Simulation summary

[DFT-r2SCAN] rubidium platinum gold oxide (Rb2PtAuO4) (Amm2): enthalpy of formation = -0.9 eV per atom
[DFT-HSE06] rubidium lithium neptunium chloride (RbLiNpCl6) (P-31c): calculated band gap = 3.7 eV